First-principles data

formula, symmetry, system, functional, remark, result
"Si0.5Ge0.5(100)-(2×1), with one Cl on each dimer atom", -, "etch step (*Ge)(*Si)(*SiCl)GeCl + HCl(g) → (*Ge)(*Si)GeCl2 + *SiHCl (HCl breaking the Ge-Si dimer bond), at the Ge that starts bonded to Cl at 2.16, Si at 2.41, Si at 2.47 and Ge at 2.44 Å, whose 2.47 Å bond breaks, 1.22 nm² cell", HSE06-D3(BJ)//r²SCAN+rVV10, r2SCAN+rVV10 missed its lab check on barriers; a lower path may exist; one random arrangement of the alloy, activation energy from the adsorbed state 1.95 eV; ΔE‡ measured from the separated reactants 1.77 eV; ΔE‡_rev 1.66 eV; overall activation barrier ΔE‡ (largest uphill difference between any state and a subsequent one) 1.95 eV
adsorbed HI on Rh(111) with preadsorbed I at 6.0 atoms/nm², -, in-plane cell area 1.01 nm², RPBE//rev-vdW-DF2, the same calculation in rev-vdW-DF2 missed its lab check on clean surfaces; an adsorbed state may be short-lived, adsorption energy relative to that on the clean surface (positive = destabilized) 0.52 eV
single gas-phase pair of neutral Rb and Ba atoms, -, "state: lowest found, energy reference: free atoms", scalar-relativistic PBE0, not checked against measurements, interatomic potential energy U(r) at r = 0.35 Å 8048.1 eV; interatomic potential energy U(r) at r = 0.4 Å 5508.6 eV; interatomic potential energy U(r) at r = 0.45 Å 3927.1 eV; interatomic potential energy U(r) at r = 0.5 Å 2907.8 eV; interatomic potential energy U(r) at r = 0.6 Å 1695.2 eV; interatomic potential energy U(r) at r = 0.7 Å 1005.7 eV
interstitial H in amorphous Ga-Zn oxide (Ga:Zn = 5:1), -, -, DD-PBE0, "a learned potential made the glass; not checked against measurements; some of its traps are shallow in r2SCAN, and may ionise in a larger cell", standard deviation across sites of the energy of a hydroxyl next to two trapped electrons relative to the hydride in charge state -1 0.33 eV
an isolated pair of neutral Mg and In atoms, -, "lowest electronic state found, classical scattering by the repulsive part of the potential, by centre-of-mass energy", scalar-relativistic LDA, not checked against measurements, transport cross section at 100 eV 3.68 Å²; transport cross section at 300 eV 2.23 Å²; transport cross section at 1000 eV 1.10 Å²; transport cross section at 3000 eV 0.522 Å²
α-alumina, -, "Fe-for-Al substitution, charge -2, spin 3/2, about C3 symmetry, nucleus: Al with 6 O at 1.80 to 2.09 Å, 2.76 Å from the atom with the most spin, mean of 3 alike", HSE, the isotropic part lacks core polarization, principal ²⁷Al hyperfine coupling of smallest magnitude 1.14 MHz; intermediate-magnitude principal value of the ²⁷Al hyperfine tensor -1.50 MHz; largest-magnitude principal value of the ²⁷Al hyperfine tensor -1.55 MHz
amorphous HfO2 with 6.7 OH per nm², -, "tetrakis(dimethylamido)hafnium adsorbed on a full inhibitor layer of methoxytrimethylsilane (bound by SiMe3(OMe) + H* → SiC3H9* + CH4O; 2.5 per nm²), 1.19 nm² cell, gas at 10 Pa", transition-state theory on ωB97M-V//r²SCAN+rVV10, not checked against measurements; one patch of a glass that a learned potential made; with estimated vibrations, "lg θeq for molecular adsorption at 250 °C, with no reactions considered -6.0"
O vacancy in low-density a-InGaZnO4 (density 5.53 g/cm³), -, "N = 168 atoms, sample 3, EF − E_CBM = 0, with respect to ½O2", HISS, a learned potential made the glass; not checked against measurements; corrected for the glass's own relaxation, ΔEf(min) + ΔEm(long-range) for charge state +2 4.96 eV
aqueous cleavage of the Si-H bond of Si(BH3⁻)(SiH3)(OH)-H (a cluster model of silicon with boron) by OH⁻, -, "plus 3 explicit H2O, etchant conc. 1 M, proceeding associatively", DLPNO-CCSD(T)/CBS//B3LYP-D4 plus ωB97M-V/SMD solvation, this method missed its lab check; the change with temperature is unreliable; continuum solvation is poor at so high a charge, log10(k_Eyring/s⁻¹) per bond at 80 °C with 1 mol/L etchant -1.4
non-crystalline In-Ga oxide of metal composition In:Ga = 3:1, -, "In atom (bonded to 5 O; 3.40 Å from the defect) at an O vacancy holding one H (charge +1; as H on metal; the missing O was bonded to 1 In and 2 Ga; nearest metals Ga at 1.8 Å, Ga at 2.2 Å, In at 2.3 Å, In at 3.2 Å and Ga at 3.2 Å)", LAK on r²SCAN geometries, "such values missed their lab check, which had only other elements; a learned potential made the glass", ¹¹⁵In NQCC (C_Q) 222 MHz
α-quartz SiO2, P3221, "Re on Si's site, net spin 2 μB at charge +1 and 1 μB at charge 0", r²SCAN, -, mass-weighted displacement ΔQ between charge states +1 and 0 4.01 amu^½ Å; largest single-atom relaxation between charge states +1 and 0 0.43 Å
NH3 on Si-terminated NbSi2(10-12), -, -, optB88-vdW//rev-vdW-DF2, the same calculation in rev-vdW-DF2 missed its lab check, chemisorption or physisorption energy (negative if bound) -0.88 eV
a-SiCN:H with 39 at.% H (modeled as Si36N22C28H54), -, "reaction Si-H + HF → Si-F + H2 of one molecule with one Si-H bond, at one 1.47 Å bond picked as typical, with the attacked Si bonded to 1 H and 3 N, and the leaving H to 1 Si, before the molecule comes", r²SCAN+rVV10, the glass is a bond-switching model, Bader charge on Si at the site of attack 2.98 e; Bader effective charge of the departing H atom -0.66 e
antipolar orthorhombic Pbca Hf0.5Zr0.5O2 with an aluminum cation fraction of 6.25% and a compensating oxygen-vacancy concentration of 1.56% of O sites, -, "epitaxially strained to the (111) plane of the polar phase at +2% biaxial strain, in its own lowest-energy orientation, single Hf15Zr15Al2O63 SQS", r²SCAN+rVV10, not checked against measurements, "energy difference from the polar Pca2_1 film, E − E_film(Pca2_1) 6.9 meV per formula unit"
elementary step CH2C(O)CHCC* + * → CCCHCO* + CH2* on Ru(10-11), -, -, harmonic transition-state theory on RPBE//rev-vdW-DF2, -, "log10 of the rate constant of the forward reaction in s⁻¹ at 200 °C 3.2; log10 of the rate constant of the forward reaction in s⁻¹ at 300 °C 4.9; log10 of the rate constant of the forward reaction in s⁻¹ at 400 °C 6.2; log10 of the reverse rate constant in s⁻¹ at 300 °C, per site at unit coverages 4.2"
monoclinic gallium oxide, -, "interstitial H atom, in the q = +1 charge state", r²SCAN, such values missed their lab check, "initial-state O 1s core-level binding energy shift relative to the pristine crystal for an atom 1.1 Å from the defect center 1.89 eV; initial-state O 1s core-level binding energy shift relative to the pristine crystal for an atom 1.4 Å from the defect center 1.13 eV; initial-state contribution to the O 1s XPS binding-energy shift from the pristine crystal, averaged over 4 atoms 2.6 Å from the defect centre 0.39 eV; initial-state contribution to the O 1s XPS binding-energy shift from the pristine crystal, averaged over 2 atoms 3.3 Å from the defect centre 0.37 eV; initial-state O 1s core-level binding energy shift relative to the pristine crystal for an atom 3.4 Å from the defect center 0.32 eV"